Computed values

formula & space group & system & method & calculated bandgap energy [eV] \\
\hline
Cs2 Pd1 Se8 & I4₁/acd & geometry optimized at the r²SCAN+rVV10 level & G₀W₀@HSE06 & 2.56 \\